First-principles data

ScZrBi (P4/nmm, no. 129) was studied in SCAN+rVV10, where its calculated band gap equals 0.00 eV. Within DFT-PBEsol, Cd substituting for Tl in Li5Tl2 (R-3m) (1 in 8) is found to have a N(E) within ~0.4 eV of E_F of 0.352 states/eV per atom. Within DFT (r2SCAN), a neutral osmium-on-yttrium antisite in YOs₃B₂ (P6/mmm, no. 191) (supercell of 36 atoms) is found to have a N(E) within ~0.4 eV of E_F of 0.527 states/eV per atom. Within DFT (LDA), Sr substituting for Ca in Ca2IrSn8 (P4/mmm) (1 in 8) (remark: doubtful: it includes the strain energy of another functional's geometry) is found to have a substitution energy of -0.07 eV. Within hybrid DFT (HSE06), the (101̄0) facet of Mg₃Ir₂PdIn₃ (P6̄2m, no. 189) (film thickness 6.6 Å) is found to have a vacuum work function of 4.14 eV. In₂Al₃P₂As₃ (C2, no. 5) was studied in LC-ωPBE, where its calculated largest eigenvalue gap in the neighborhood of the Fermi level equals 6.293 eV and its calculated energy gap between occupied and unoccupied states equals 6.293 eV. A neutral carbon interstitial defect in NbIr₂Rh (P4/mmm, no. 123) (32-site supercell, all Δμ = 0 relative to the elemental phases) was studied in DFT-PBEsol, where its defect formation energy equals 1.38 eV. Within DFT-PBEsol, the (110) surface of Ti3Cu2Al4 (C2/m) (11.2 Å film) is found to have a surface energy σ of 2.11 J/m^2. A cadmium dopant on a silver site (9-fold site) in α-MgAgSb (1 of 8 replaced) was studied in MACE-MPA-0 (machine-learned potential) (remark: doubtful: a label or description may not fit the structure that was computed), where its substitution energy equals 0.34 eV. The (010) facet of Ag₂Al (Cm, no. 8) (film thickness 4.4 Å) was studied in hybrid DFT (HSE06) (remark: doubtful: it includes the strain energy of another functional's geometry), where its surface energy σ equals 1.06 J/m^2. Within optPBE-vdW, Cs₂KMoBrCl₅ (I4mm, no. 107) is found to have an atomic volume of 32.9 Å³ per atom. Within DFT-PBEsol, Si₄C₃Ge (Amm2, no. 38) is found to have a N(E) within ~0.4 eV of E_F of 0.113 states/eV per atom.